First-principles data

- bare TiN(100), reaction C4H12NSi* + H2 → C4H13NSi + H* at a full inhibitor layer of bis(dimethylamino)dimethylsilane (bound by SiMe2(NMe2)2 → SiC4H12N* + C2H6N*; 1.1 per nm²), 1.78 nm² cell, gas at 10 Pa: transition-state theory on optB88-vdW//r²SCAN+rVV10 (remark: r2SCAN+rVV10 missed its lab check on layers' densities and losses; its electronic state is in doubt; other bonds change too) log10 of the net rate per site in s⁻¹, ignoring competing reactions (150 °C) -24.7, log10 of the net rate per site in s⁻¹, ignoring competing reactions (250 °C) -19.4, log10 of the net rate per site in s⁻¹, ignoring competing reactions (350 °C) -15.8, log10 of the net rate per site in s⁻¹, ignoring competing reactions (450 °C) -13.2